First-principles data

We ran LAK ΔSCF on r2SCAN geometries on an O atom (neighbours Ga at 1.83 Å (which has 4 O), In at 2.15 Å (3 O), In at 2.21 Å (6 O); 3.85 Å from the defect) at an O vacancy holding one H (charge -1; as H on metal; the missing O was bonded to 1 Ga and 3 Zn; nearest metals Zn at 2.0 Å, Ga at 2.0 Å, In at 2.1 Å, Zn at 2.8 Å and Ga at 2.9 Å) in InGaZnO₄ (amorphous, quench rate = 3 K/ps) (remark: not checked against measurements; a learned potential made the glass; metals trap two of the electrons, and in HSE06 such forms are almost never as stable as charge +1; without the cell's charged background, about 0.2 eV higher per unit of positive charge) and found that its O 1s binding energy relative to the average for oxygen in the defect-free film is -0.48 eV.